Calculated properties

Q: What does r2SCAN meta-GGA give for AlZnIr$_2$ (No. 225)?
A: The phonon-limited resistivity at 300 K is 2.7 μΩ cm.

Q: What does r2SCAN meta-GGA give for InAg$_2$Ti$_2$ (No. 139)?
A: The net magnetic moment is 0.00 μB/atom.

Q: What does DFT (PBEsol) give for Cu$_5$Li$_9$Si$_5$ (No. 82) (wavelength: 532, thickness: 10)?
A: The least plasma energy over polarisations is 6.13 eV, the ratio of the second-greatest to the greatest of the three principal plasma energies is 1, the width of the clear window above the lowest plasmon is 0.20 eV, the reflectance at 532 nm is 67 %, the plasmonic quality −ε1/ε2 at 532 nm is 2.11 and the lightness L* is 87.

When ZnYCsTe3 (Cmcm) is measured, the density is 5.229 g/cm³ (orthorhombic, 153 K, calculated from X-ray cell).
Task: estimate the r2SCAN meta-GGA result for ZnYCsTe$_3$ (No. 63).
Answer: density 5.02 g/cm³, energy above competing phases -22 meV/atom and cohesive energy 3.50 eV/atom